Simulation summary

[r²SCAN+rVV10] C10H11NO4S (P-1, no. 2): effective mass of electrons at an angle of 20° to [110] = 6.8 m₀, effective mass of electrons at an angle of 13° to [1−10] = 24 m₀, conduction-band effective mass at 14° from the normal to the (001) plane = 42 m₀
[r²SCAN+U+rVV10] I8Li2Mn3 (R-3m, no. 166): avg. Bader vol. (Li) = 4.8 Å3, avg. Bader vol. (Mn) = 13.5 Å3, avg. Bader vol. (I) = 47.7 Å3
[r²SCAN+rVV10] Cl2FNp (Cm, no. 8): ΔEf = -3.05 eV atom⁻¹
[r2SCAN meta-GGA] Se4Zr3 (Cmmm, no. 65): worst-axis ρ0λ = 19.3 ×10⁻¹⁶ Ω m²
[r2SCAN meta-GGA] Ce3LiPa3S8 (R-3m, no. 166): ΔEf = -2.01 eV atom⁻¹
[r2SCAN meta-GGA] Co2Pt3Cu (P4/mmm): volume-normalised absorption cross-section of a small spherical particle in water over 400–700 nm = 13 μm²/μm³, volume-normalised absorption cross-section of a small spherical particle in water over 700–1350 nm = 3.6 μm²/μm³
[r²SCAN+U] CoV3O8 (P1): effective mass of electrons at an angle of 8° to [110] = 7.7 m₀, effective mass of electrons at an angle of 13° to [1−1−1] = 16 m₀, effective mass of electrons at an angle of 13° to [1−11] = 31 m₀
[r2SCAN meta-GGA] Mg2Rh2Ga3 (C2/m): mean net atomic charge of Mg from Bader analysis = 1.58 e, mean net atomic charge of Rh from Bader analysis = -1.63 e, mean net atomic charge of Ga from Bader analysis = 0.03 e
[r²SCAN+U] Br2Cl6CrLi5 (Cmmm, no. 65): magnetic polarization J = 0.12 T
[r²SCAN+rVV10] I7In4Sc (C2/m, no. 12): ΔEf = -0.77 eV atom⁻¹
[r²SCAN+U+rVV10] Br6Cl2Fe2Sn (P-3, no. 147): DOS effective mass md* of the conduction band = 10 m₀, NC (300 K) = 8.3e+20 cm⁻³, energy distance to the next-lowest conduction band with the same spin orientation = 0.06 eV, hole effective mass mh* = 4.3 m₀, mdh* = 7.5 m₀, 300 K effective density of valence-band states NV = 5.2e+20 cm⁻³
[r2SCAN meta-GGA] SrMgAuZn2 (Imm2) (remark: metallic, and in good metals electrons carry most of the heat): K/G = 2.62, longitudinal sound velocity = 3.53 km s⁻¹, speed of sound (transverse waves) = 1.77 km s⁻¹, mean sound speed = 1.99 km s⁻¹, θ_Debye = 212 K, minimum lattice thermal conductivity = 0.50 W/mK
[r2SCAN meta-GGA] Pt5Au (P4/mmm): mean net atomic charge of Pt from Bader analysis = -0.01 e, mean net atomic charge of Au from Bader analysis = 0.03 e
[r²SCAN+rVV10] Rb2SnAsH (P21/m): dNN(Sn–H) = 1.85 Å, dNN(Sn–As) = 2.70 Å, dNN(Rb–H) = 2.73 Å
[r2SCAN meta-GGA] Al2GeLa2S8 (Cmc21, no. 36): EFG Vzz (La) = 10.2 ×10²¹ V/m², La quadrupolar asymmetry parameter ηQ = 0.38, size of the La NMR quadrupolar coupling CQ = 50.6 MHz, highest NQR transition frequency for La = 10.7 MHz, EFG Vzz (Al) = 1.15 ×10²¹ V/m², Al quadrupolar asymmetry parameter ηQ = 0.56
[r2SCAN meta-GGA] FeCoGa2 (P4/mmm): dNN(Co–Ga) = 2.47 Å, dNN(Fe–Ga) = 2.57 Å